{"compound": "bare Ru(0001) versus methylated amorphous SiO2 (a model of SiOCH), with 2.8 Si-CH3 and 1.4 OH per nm²", "system": "initial uptake of bis(ethylcyclopentadienyl)ruthenium after the inhibitor 1,3-dimethylimidazol-2-ylidene (100 Pa; a layer with a one-molecule gap in each cell wherever it stays), precursor at 10 Pa", "method": "transition-state theory on rev-vdW-DF2//r2SCAN+rVV10 (no better than guessing on published processes)", "remark": "this method missed its lab check on sticking probabilities; first steps on ideal surfaces, not a film's selectivity; one patch of a glass that a learned potential made; the limits are for a further step that takes 1 s or no time; the slab may have a lower form; this approach missed its lab check on selectivity; uptake on Ru(0001) is rough; uptake on SiOCH may be too high", "log10 uptake-rate ratio, Ru(0001) over SiOCH, at 150 °C (lower bound)": 11.9, "upper bound on log10 of the uptake-rate ratio, Ru(0001) to SiOCH, at 150 °C": 14.9}